DFT-HSE06 gives an O vacancy (charge +1; the missing O was bonded to 1 In, 1 Ga and 1 Zn; nearest metals Ga at 1.7 Å, Zn at 2.1 Å, In at 2.4 Å, Zn at 3.0 Å and Ga at 3.5 Å) in amorphous-phase InGaZnO4 (remark: not checked against measurements; a learned potential made the glass) an excess energy over the mean of the next higher and next lower charge states (positive means never the ground state) of 0.62 eV.

DFT-HSE06 predicts that an O vacancy holding one H (charge 0; as H on metal; the missing O was bonded to 1 In and 3 Zn; nearest metals Zn at 1.7 Å, In at 1.9 Å, Zn at 2.1 Å, Zn at 2.6 Å and Zn at 3.5 Å) in amorphous 1:1:2 indium-gallium-zinc oxide (remark: not checked against measurements; a learned potential made the glass; it may ionize in a larger cell) has an excess energy over the mean of the next higher and next lower charge states (positive means never the ground state) of 0.10 eV.